DFT results

Task: estimate the PBE0 result for rocksalt potassium bromide (after r2SCAN+rVV10 structural relaxation).
Answer: calculated smallest direct band-gap energy Eg,dir 6.40 eV
In experiments on it, the band gap is 7.5 eV (rock-salt, approximate).